formula & space group & case & theory & maximum S²σ/τ at 300 K [×10¹⁰ W/(m K² s)] & maximum S²σ/τ at 600 K [×10¹⁰ W/(m K² s)] & maximum S²σ/τ at 900 K [×10¹⁰ W/(m K² s)] \\
\hline
BOS & P1, triclinic & CB electrons & HSE06 + SOC & 84 & 140 & 170 \\